We ran r²SCAN on cobalt digermanide (No. 64) (at 300 K) and found that its heat-carrier mean free path (median) is 26 nm, its thermal-conductivity-weighted median phonon group velocity is 2.9 km s⁻¹ and its median lifetime of the phonons responsible for heat conduction is 7.3 ps.
We ran r2SCAN+rVV10 and r2SCAN on GaSeS (No. 1) (remark: signs depend on the cell's orientation) and found that its piezoelectric stress constant (e$_{11}$) is 0.12 C/m², its piezoelectric stress constant (e$_{12}$) is -0.07 C/m², its piezoelectric stress constant (e$_{13}$) is 0.07 C/m², its piezoelectric stress constant (e$_{14}$) is -0.06 C/m², its piezoelectric stress constant (e$_{15}$) is 0.08 C/m² and its piezoelectric stress constant (e$_{16}$) is -0.19 C/m².
When ordered Mg$_{2.5}$Zn$_{0.5}$N$_2$ (No. 59) (at 600 K) is calculated with r²SCAN, the 100 × F$_{cubic}$/F$_{harmonic}$ at classical thermal displacements is 23, the percentage of the inverse lifetime of heat-carrying phonons due to four-phonon collisions is 12 and the percentage contribution of tunneling to thermal conductivity is 24.
When BaSrZnP2 (Cmc21) is calculated with HSE06 + SOC, the intrinsic σ/τ at 600 K is 1.6e-05 ×10¹⁸ per Ω m s and the intrinsic σ/τ at 900 K is 0.0020 ×10¹⁸ per Ω m s.
We ran r²SCAN on cobalt thiogallate (No. 121) and found that its 1D u$_{rms}$(Co) at 0 K is 0.046 Å, its 1D u$_{rms}$(Ga) at 0 K is 0.043 Å and its 1D u$_{rms}$(S) at 0 K is 0.051 Å.
We ran HSE06 on Li14P2O3N6 (P-3) and found that its optical permittivity ε$_{opt}$ is 3.38, its optical index n is 1.84, its refractive index anisotropy (Δn) is 0.086, its reflectance in the transparent region below the gap is 0.087 and its electronic polarizability volume is 23.1 Å³ per formula unit.
We ran r2SCAN+U on the V 2p3/2 core level of CaV2O4 (P21/c) and found that its electron binding energy with the valence band edge E$_v$ taken as zero is 514.59 eV.
When MgRuF6 (R-3) is calculated with r²SCAN, the rms displacement of Mg along c at 298 K is 0.090 Å, the root mean square atomic displacement (Mg, ⊥ c, 298 K) is 0.096 Å, the rms displacement of Ru along c at 298 K is 0.077 Å, the root mean square atomic displacement (Ru, ⊥ c, 298 K) is 0.083 Å, the rms displacement of F along c at 298 K is 0.117 Å and the root mean square atomic displacement (F, ⊥ c, 298 K) is 0.115 Å.
We ran r²SCAN on RbY3F10 (Fm-3m) and found that its formation energy per atom is -4.3 eV atom⁻¹.
When electrons in Al2Se3 (Cc) is calculated with r2SCAN + SOC, the 900 K Seebeck coefficient when doped to 1e+18 carriers per cubic centimeter is -621 μV/K, the 900 K Seebeck coefficient when doped to 1e+19 carriers per cubic centimeter is -428 μV/K, the 900 K Seebeck coefficient when doped to 1e+20 carriers per cubic centimeter is -262 μV/K and the 900 K Seebeck coefficient when doped to 1e+21 carriers per cubic centimeter is -121 μV/K.
When Sr2V3O9 (Cc) is calculated with r2SCAN+U, the average on-site force constant of Sr is 85 N/m, the average on-site force constant of V is 681 N/m and the average on-site force constant of O is 241 N/m.
When BaMo2O5(SeO3)2 (Cmc21) is calculated with r²SCAN (remark: without LO-TO splitting), the top zone-centre optical mode is 969 1/cm.
When CuAu-ordered GaAlAs2 (P-4m2) (at 300 K) is calculated with r²SCAN, the 100 × F$_{cubic}$/F$_{harmonic}$ at classical thermal displacements is 15, the percentage of the inverse lifetime of heat-carrying phonons due to four-phonon collisions is 10 and the percentage contribution of tunneling to thermal conductivity is 0.00.
We ran r2SCAN and r2SCAN+rVV10 on ordered InAs$_{0.5}$P$_{0.5}$ (No. 115) and found that its static k value is 14.
We ran r2SCAN+rVV10 on ordered SrAgSb$_{0.5}$P$_{0.5}$ (No. 187) (at 300 K) and found that its frequency at 50% cumulative lattice thermal conductivity for 100 nm grains is 53 1/cm and its frequency at 90% cumulative lattice thermal conductivity for 100 nm grains is 145 1/cm.
We ran r²SCAN on YPt$_2$In (No. 194) and found that its total e–ph coupling constant is 0.44, its relative contribution of the three lowest phonon branches to λ is 18 %, its superconducting transition temperature is 0.39 K, its superconducting Tc from anisotropic theory is 0.44 K, its McMillan T$_c$ is 0.45 K and its Allen-Dynes superconducting critical temperature is 0.46 K.